| Crystal | Case | Theory | Remark | Result |
|---|---|---|---|---|
| clean (110) surface of tungsten | reaction [C8H20NSi]* + HfCl4 → Cl* + [C8H20NSi]HfCl3* at a full inhibitor layer of (tert-butyl)(dimethylamino)dimethylsilane (bound by SiMe2(tBu)(NMe2) → SiC8H20N* + ½ H2; 2.0 per nm²), at a gas pressure of 10 Pa, in a 1.48 nm² simulation cell | transition-state theory on r2SCAN+rVV10 | not checked against measurements; an unconfirmed saddle; with estimated vibrations | log10 of the pre-exponential factor for the reaction from the adsorbed state in s⁻¹ at 250 °C 11.3; log10 of the surface reaction rate constant relative to the adsorbed state, k in s⁻¹, T = 250 °C 1.7 |
| clean (100) surface of TiN | reaction Ru(cymene)(chd) → Ru(chd)* + cymene* (Ru(cymene)(chd) = (1,3-cyclohexadiene)(p-cymene)ruthenium) at a full inhibitor layer of acetic acid (bound by AcOH → C2H3O2* + ½ H2; 5.6 per nm²), less one molecule per cell,, at a gas pressure of 10 Pa, in a 1.78 nm² simulation cell | transition-state theory on r2SCAN+rVV10 | not checked against measurements; from a constrained structure, not a true saddle; with estimated vibrations | log10 of the pre-exponential factor for the reaction from the adsorbed state in s⁻¹ at 250 °C 12.6; log10 of the surface reaction rate constant relative to the adsorbed state, k in s⁻¹, T = 250 °C -35.8 |
| a-HfO₂ slab with 6.7 surface OH per nm² | reaction O-H* + HfCp(OMe)3 → O-Hf(OMe)3* + CpH (HfCp(OMe)3 = (cyclopentadienyl)trimethoxohafnium) at a full inhibitor layer of acetic acid (bound by AcOH + OH* → C2H3O2* + H2O; 6.7 per nm²), less one molecule per cell,, at a gas pressure of 10 Pa, in a 1.19 nm² simulation cell | transition-state theory on r2SCAN+rVV10 | not checked against measurements; a surface atom is drawn up, over an unknown barrier; an unconfirmed saddle; one patch of a glass that a learned potential made; with estimated vibrations | log10 of the pre-exponential factor for the reaction from the adsorbed state in s⁻¹ at 250 °C 7.3; log10 of the surface reaction rate constant relative to the adsorbed state, k in s⁻¹, T = 250 °C -7.5 |
| clean (111) surface of copper | reaction Hf(MeCp)2Me(OMe) → Hf(MeCp)2(OMe)* + Me* (Hf(MeCp)2Me(OMe) = methoxo(methyl)bis(methylcyclopentadienyl)hafnium) at a full inhibitor layer of butylphosphonic acid (bound by BuPO3H2 → PC4H10O3* + ½ H2; 5.4 per nm²), at a gas pressure of 10 Pa, in a 1.48 nm² simulation cell | transition-state theory on r2SCAN+rVV10 | not checked against measurements; a surface atom is drawn up, over an unknown barrier; from a constrained structure, not a true saddle; the inhibitors move aside, over an unknown barrier; the top may be a constrained point on the way into the layer; with estimated vibrations | log10 of the pre-exponential factor for the reaction from the adsorbed state in s⁻¹ at 250 °C 11.6 |